First-principles data

Ruddlesden-Popper Sr2TiO4 in I4/mmm, Er substituting for Sr, 1 in 10 by DFT (PBEsol) => substitutional energy -0.39 eV